First-principles data

Crystal  Symmetry  Method  Result
Y₂MgRh₃Ge₄  #115  DFT (r2SCAN)  imaginary part of the interband dielectric function at 3 eV 9.5; imaginary part of the interband dielectric function at 5 eV 7.9
Sc5Ni4Ir  P4/mmm  DFT (r2SCAN)  imaginary part of the interband dielectric function at 0.5 eV 31; imaginary part of the interband dielectric function at 0.75 eV 32; imaginary part of the interband dielectric function at 1 eV 24; imaginary part of the interband dielectric function at 1.25 eV 14; imaginary part of the interband dielectric function at 1.5 eV 11; imaginary part of the interband dielectric function at 2 eV 7.4
SrPdAg₄  #187  DFT (r2SCAN)  imaginary part of the interband dielectric function at 0.5 eV 51; imaginary part of the interband dielectric function at 0.75 eV 28; imaginary part of the interband dielectric function at 1 eV 24; imaginary part of the interband dielectric function at 1.25 eV 19; imaginary part of the interband dielectric function at 1.5 eV 14; imaginary part of the interband dielectric function at 2 eV 5.3
Y₂Zn₆Sn₃  #189  DFT (r2SCAN)  imaginary part of the interband dielectric function at 3 eV 19; imaginary part of the interband dielectric function at 5 eV 7.0
Sc₂MgPd₂Zn₂  #12  DFT (r2SCAN)  imaginary part of the interband dielectric function at 0.5 eV 82; imaginary part of the interband dielectric function at 0.75 eV 48; imaginary part of the interband dielectric function at 1 eV 37; imaginary part of the interband dielectric function at 1.25 eV 28; imaginary part of the interband dielectric function at 1.5 eV 19; imaginary part of the interband dielectric function at 2 eV 14
Ti4Nb4Zn  I4/mmm  DFT (r2SCAN)  imaginary part of the interband dielectric function at 0.5 eV 104; imaginary part of the interband dielectric function at 0.75 eV 75; imaginary part of the interband dielectric function at 1 eV 52; imaginary part of the interband dielectric function at 1.25 eV 40; imaginary part of the interband dielectric function at 1.5 eV 36; imaginary part of the interband dielectric function at 2 eV 25
Sc₂NbRu₃  #65  DFT (r2SCAN)  imaginary part of the interband dielectric function at 3 eV 22; imaginary part of the interband dielectric function at 5 eV 15
Y₂InSn₃  #65  DFT (r2SCAN)  imaginary part of the interband dielectric function at 0.5 eV 64; imaginary part of the interband dielectric function at 0.75 eV 64; imaginary part of the interband dielectric function at 1 eV 41; imaginary part of the interband dielectric function at 1.25 eV 29; imaginary part of the interband dielectric function at 1.5 eV 25; imaginary part of the interband dielectric function at 2 eV 18
YPd₂CuAl₄  #166  DFT (r2SCAN)  imaginary part of the interband dielectric function at 0.5 eV 36; imaginary part of the interband dielectric function at 0.75 eV 38; imaginary part of the interband dielectric function at 1 eV 30; imaginary part of the interband dielectric function at 1.25 eV 26; imaginary part of the interband dielectric function at 1.5 eV 21; imaginary part of the interband dielectric function at 2 eV 12
SmPdSb2  P4/nmm  DFT (r2SCAN)  imaginary part of the interband dielectric function at 3 eV 12; imaginary part of the interband dielectric function at 5 eV 7.5
LaCrGe₃  #194  DFT (r2SCAN)  imaginary part of the interband dielectric function at 3 eV 21; imaginary part of the interband dielectric function at 5 eV 11
Pt₆CuGa₂  #136  DFT (r2SCAN)  imaginary part of the interband dielectric function at 0.5 eV 91; imaginary part of the interband dielectric function at 0.75 eV 55; imaginary part of the interband dielectric function at 1 eV 45; imaginary part of the interband dielectric function at 1.25 eV 39; imaginary part of the interband dielectric function at 1.5 eV 31; imaginary part of the interband dielectric function at 2 eV 20
La₂MgNi₂  #71  DFT (r2SCAN)  imaginary part of the interband dielectric function at 0.5 eV 70; imaginary part of the interband dielectric function at 0.75 eV 49; imaginary part of the interband dielectric function at 1 eV 37; imaginary part of the interband dielectric function at 1.25 eV 29; imaginary part of the interband dielectric function at 1.5 eV 26; imaginary part of the interband dielectric function at 2 eV 19
HfTiMoAl  #99  DFT (r2SCAN)  imaginary part of the interband dielectric function at 3 eV 23; imaginary part of the interband dielectric function at 5 eV 9.2
La2ScP3  P-3m1  DFT (r2SCAN)  imaginary part of the interband dielectric function at 3 eV 9.8; imaginary part of the interband dielectric function at 5 eV 8.8
Y₃Cu₄In₇  #12  DFT (r2SCAN)  imaginary part of the interband dielectric function at 0.5 eV 61; imaginary part of the interband dielectric function at 0.75 eV 51; imaginary part of the interband dielectric function at 1 eV 45; imaginary part of the interband dielectric function at 1.25 eV 40; imaginary part of the interband dielectric function at 1.5 eV 31; imaginary part of the interband dielectric function at 2 eV 19
Ni5CuAl2  I4/mmm  DFT (r2SCAN)  imaginary part of the interband dielectric function at 3 eV 9.8; imaginary part of the interband dielectric function at 5 eV 8.1
LaRh₄Bi  #216  DFT (r2SCAN)  imaginary part of the interband dielectric function at 0.5 eV 130; imaginary part of the interband dielectric function at 0.75 eV 89; imaginary part of the interband dielectric function at 1 eV 58; imaginary part of the interband dielectric function at 1.25 eV 56; imaginary part of the interband dielectric function at 1.5 eV 48; imaginary part of the interband dielectric function at 2 eV 26
VCo8  I4/mmm  DFT (r2SCAN)  imaginary part of the interband dielectric function at 3 eV 23; imaginary part of the interband dielectric function at 5 eV 4.9
La3B2N4  Immm  DFT (r2SCAN)  imaginary part of the interband dielectric function at 3 eV 4.0; imaginary part of the interband dielectric function at 5 eV 5.7
MgAg₆In₂  #136  DFT (r2SCAN)  imaginary part of the interband dielectric function at 3 eV 7.1; imaginary part of the interband dielectric function at 5 eV 2.9
BaAl2  Fd-3m  DFT (r2SCAN)  imaginary part of the interband dielectric function at 3 eV 11; imaginary part of the interband dielectric function at 5 eV 4.7
Zr₄CAs₂N  #164  DFT (r2SCAN)  imaginary part of the interband dielectric function at 0.5 eV 37; imaginary part of the interband dielectric function at 0.75 eV 20; imaginary part of the interband dielectric function at 1 eV 23; imaginary part of the interband dielectric function at 1.25 eV 23; imaginary part of the interband dielectric function at 1.5 eV 22; imaginary part of the interband dielectric function at 2 eV 16
CaCrCuAs₂  #119  DFT (r2SCAN)  imaginary part of the interband dielectric function at 0.5 eV 26; imaginary part of the interband dielectric function at 0.75 eV 21; imaginary part of the interband dielectric function at 1 eV 13; imaginary part of the interband dielectric function at 1.25 eV 8.4; imaginary part of the interband dielectric function at 1.5 eV 7.7; imaginary part of the interband dielectric function at 2 eV 9.1